[r2SCAN+rVV10//rev-vdW-DF2] decomposition of surface-bound H2O to surface-bound OH and H on Mo(110) with 6.2 coadsorbed Br atoms per nm², surface cell area 1.12 nm² (remark: not checked against measurements): reaction energy (each species adsorbed separately) = -1.28 eV
[optB88-vdW//rev-vdW-DF2] elementary step SiCl2I* → SiClI* + Cl* on the Si-terminated (210) surface of HfSi (cell with b < c < a) (remark: not checked against measurements): reaction energy (each species adsorbed separately) = -0.39 eV
[rev-vdW-DF2//r2SCAN+rVV10] a-WO3 with 4.1 OH/nm² (W native oxide model), reaction O-H* + MoCp2H2 → O-MoH(C5H5)2* + H2 (MoCp2H2 = bis(cyclopentadienyl)dihydridomolybdenum), 1.46 nm² supercell (remark: not checked against measurements; one patch of a glass that a learned potential made): reaction energy (from the separated reactants to the separated products) = -0.97 eV
[ωB97M-V//r2SCAN+rVV10] amorphous HfO2 with 6.7 OH per 100 Å² of surface, reaction toluidine → toluidine* (which only swaps a proton with the surface; toluidine = p-toluidine), 1.19 nm² supercell (remark: not checked against measurements; one patch of a glass that a learned potential made; other bonds change too; the step only swaps a proton, and leaves the molecule whole): reaction energy (from the separated reactants to the adsorbed products) = -1.66 eV
[r2SCAN+rVV10//rev-vdW-DF2] reaction RuCl* + H* → Ru* + HCl* on Ru/Si-terminated CsCl-type RuSi(110) (remark: this method puts whole depositions too far uphill): reaction energy (each species adsorbed separately) = 1.44 eV
[r2SCAN+rVV10] Ru(0001) bearing 1.0 terrace Br per nm², etch step *Ru + *Br → RuBr(g) (the Ru is an adatom, and takes Br from the terrace), 1.01 nm² surface cell (remark: not checked against measurements; a structure isn't fully relaxed): reaction energy (to the adsorbed products, before desorption) = 0.38 eV
[HSE06-D3(BJ)//r2SCAN+rVV10] SiOCH, modeled as methylated amorphous SiO2 with 2.8 Si-CH3 and 1.4 OH per nm², reaction O-H* + AlH3(NMe3) → O-AlH2(NMe3)* + H2 (AlH3(NMe3) = trihydrido(trimethylamine)aluminium), 1.45 nm² supercell (remark: not checked against measurements; one patch of a glass that a learned potential made; the slab may have a lower form): reaction energy (from the separated reactants to the adsorbed products) = -1.99 eV, reaction energy (from the separated reactants to the separated products) = -1.93 eV, desorption energy of the gaseous product = 0.06 eV
[ωB97M-V//r2SCAN+rVV10] amorphous Ta2O5 with 4.7 OH per 100 Å² of surface, reaction [C4H9O3P]H* + Hf(NMe2)4 → [C4H9O3P]Hf(NMe2)3* + HNMe2 (Hf(NMe2)4 = tetrakis(dimethylamido)hafnium) at a full inhibitor layer of butylphosphonic acid (bound by BuPO3H2 + OH* → PC4H10O3* + H2O; 4.7 per nm²), 1.27 nm² supercell (remark: not checked against measurements; one patch of a glass that a learned potential made; the slab has a lower form): reaction energy (from the separated reactants to the adsorbed products) = -0.12 eV
[r2SCAN+rVV10] fluorinated bixbyite In2O3(111), with 3.4 bridging F per nm², etch step *InF + *O + HF(g) + H2O(g) → *InF-F + *O-H + H2O(g) (HF splitting its H-F bond over InF and O, with H2O as the proton's relay), at a site with one In that starts bonded to O at 2.15, O at 2.16, O at 2.20, O at 2.25, O at 2.27 and F at 2.28 Å, 1.78 nm² cell (remark: not checked against measurements; other bonds change too; the path is probably at a poor site; the product isn't quite the equation's): reaction energy (from the separated reactants to the separated products) = -1.19 eV, reaction energy (from the separated reactants to the adsorbed products, before desorption) = -1.70 eV, desorption energy of the gaseous product = 0.52 eV
[optB88-vdW//rev-vdW-DF2] CHCO* dissociation to CHC* + O* at the (111) surface of platinum (remark: not checked against measurements): reaction energy (each species adsorbed separately) = 1.70 eV
[RPBE//rev-vdW-DF2] surface reaction CHNH_ads → CH_ads + NH_ads at the Co/Si-terminated (100) surface of CoSi (remark: not checked against measurements): reaction energy (each species adsorbed separately) = 0.26 eV
[rev-vdW-DF2] CHNH(ads) → CH(ads) + NH(ads) on Si-terminated t-WSi2(112) (remark: not checked against measurements; the surface itself rearranges): reaction energy (each species adsorbed separately) = -1.17 eV
[rev-vdW-DF2] elementary step SiHCl2* + * → SiHCl* + Cl* on C54-TiSi2(111) with Si termination (remark: not checked against measurements): reaction energy (each species adsorbed separately) = -0.05 eV
[r2SCAN+rVV10//rev-vdW-DF2] CH3CCH* dissociation to CH2CCH* + H* at the (211) surface of rhodium (remark: not checked against measurements; the slab's lower magnetic state isn't used): reaction energy (each species adsorbed separately) = -0.11 eV
[rev-vdW-DF2] HN(CH3)2(a) → N(CH3)2(a) + H(a) on the Si-terminated (111) face of CoSi2 (remark: not checked against measurements): reaction energy (each species adsorbed separately) = -0.05 eV
[r2SCAN+rVV10//rev-vdW-DF2] CH2CCHCC* dissociation to CHCCHCC* + H* on the NiAl(110) surface exposing both Al and Ni (remark: not checked against measurements): reaction energy (each species adsorbed separately) = 0.62 eV
[rev-vdW-DF2] H abstraction from adsorbed AlH3(N(CH3)3), giving AlH2(N(CH3)3)* + H*, on W(110) (remark: this method puts whole depositions too far uphill): reaction energy (each species adsorbed separately) = -0.12 eV
[rev-vdW-DF2] CH2NH2* decomposition to CH2* + NH2* on an Al-terminated γ-TiAl(110) slab (remark: not checked against measurements): reaction energy (each species adsorbed separately) = -1.13 eV
[RPBE//rev-vdW-DF2] the reaction Ru(CH2C(CH)CH2)(CO)3* → Ru(CO)3* + CH2C(CH)CH2* on Al-terminated RuAl(100) (remark: this method puts whole depositions too far uphill): reaction energy (each species adsorbed separately) = -0.97 eV
[RPBE//rev-vdW-DF2] reaction CH3OH* → CH3* + OH* on Ir(111) precovered with 1.9 (EtCp) per nm², surface cell area 1.61 nm² (remark: not checked against measurements): reaction energy (each species adsorbed separately) = -0.16 eV
[r2SCAN+rVV10] mono-F-terminated Si(111), one F per top-layer Si, etch step (*Si)3SiF + F2(g) → (*Si)2SiF2 + *SiF (F2 breaking the Si-Si back bond), 1.15 nm² surface cell (remark: not checked against measurements): reaction energy (from the separated reactants to the product) = -6.84 eV
[optB88-vdW//rev-vdW-DF2] breakdown of SiCl2SiCl3 already adsorbed on Ni/Si-terminated NiSi(111) into SiCl3* and SiCl2* (remark: not checked against measurements): reaction energy (each species adsorbed separately) = -0.74 eV
[RPBE//rev-vdW-DF2] elementary step SiHI* → SiH* + I* on the Si-terminated (210) surface of TiSi (cell with b < c < a) (remark: not checked against measurements): reaction energy (each species adsorbed separately) = 0.17 eV
[PBE0-D3(BJ) on r2SCAN+rVV10 geometries] a-CaMgSi2O6, reaction Ca-O + H2O → Ca-OH + H-O of one molecule with one Ca-O bond, at one 2.36 Å bond picked as typical, with the attacked Ca bonded to 6 O, and the leaving O to 1 Si, 1 Mg and 1 Ca at angles of 104° and 129° to the bond (remark: the same calculation in r2SCAN+rVV10 missed its lab check on reaction energies; a learned potential made the glass; other bonds change too; the search is unsure in glasses with a metal; the attacked bond doesn't fully break): reaction energy (from the free gas and the empty glass, negative if favourable) = 0.77 eV
[optB88-vdW//rev-vdW-DF2] elementary step CH3C(CH)NC(CH3)(O)O* + * → CH3C(CH)N* + CH3C(O)O* on Cu(111) (remark: not checked against measurements): reaction energy (each species adsorbed separately) = -0.71 eV
[rev-vdW-DF2] reaction AlCpCl* → Al(Cp)* + Cl* on Al/Ir-terminated IrAl(110) (remark: this method puts whole depositions too far uphill): reaction energy (each species adsorbed separately) = 0.79 eV
[RPBE//r2SCAN+rVV10] amorphous Si3N4 with NH2 and NH surface densities of 4.3 and 4.3 nm⁻², etch step (*N)3Si(NH2) + H2O(g) → (*N)2Si(NH2)(OH) + *NH (H2O breaking the Si-N back bond), reacting Si initially has N nearest neighbors at 1.73, 1.73, 1.79 and 1.79 Å and loses its bond to the one at 1.79 Å, 1.16 nm² cell (remark: not checked against measurements; its edge-sharing tetrahedra may be unusually reactive; one patch of a glass that a learned potential made; one site of one small amorphous model; the surface is metastable, as it has a lower form): reaction energy (from the separated reactants to the product) = -0.97 eV
[rev-vdW-DF2//r2SCAN+rVV10] native oxide of molybdenum, modeled as amorphous MoO3 with 4.1 OH per nm², reaction AcOH → OAc* + H* (by O-H scission; AcOH = acetic acid), 1.46 nm² supercell (remark: not checked against measurements; one patch of a glass that a learned potential made): reaction energy (from the separated reactants to the adsorbed products) = -0.46 eV
[RPBE//rev-vdW-DF2] the reaction HfCl4* → HfCl3* + Cl* on Hf/N-terminated HfN(100) (remark: this method puts whole depositions too far uphill; the program warned about an electronic state): reaction energy (each species adsorbed separately) = 0.53 eV
[r2SCAN+rVV10//rev-vdW-DF2] reaction cyclo[C(CCH2)CCHCHCH]* → cyclo[CCCHCHCH]* + CH2C* on Si-terminated NiSi2(111) (remark: not checked against measurements): reaction energy (each species adsorbed separately) = 0.56 eV
[optB88-vdW//rev-vdW-DF2] the reaction SiN(CH3)2* + H* → HN(CH3)2* + Si* on Si-terminated Mo5Si3(110) (remark: not checked against measurements): reaction energy (each species adsorbed separately) = 0.90 eV
[r2SCAN+rVV10] bare TiN(100), reaction MeSO3H → CH3SO2* + HO* (MeSO3H = methanesulfonic acid), 1.16 nm² cell (remark: not checked against measurements): reaction energy (from the separated reactants to the adsorbed products) = -4.11 eV